Simulation summary

C13H16Ru (P-1, #2), at 8 GPa by r2SCAN+D3(BJ) → largest Ru–ligand distance in the first coordination shell 2.221 Å, dilatation ΔV/V -21.54 %
Ru4NiCu3Al8 (Amm2), -1% biaxial strain in the (010) plane by DFT-r2SCAN → largest Ru–ligand distance in the first coordination shell 3.031 Å, relative change in the (010) interplanar spacing 0.892 %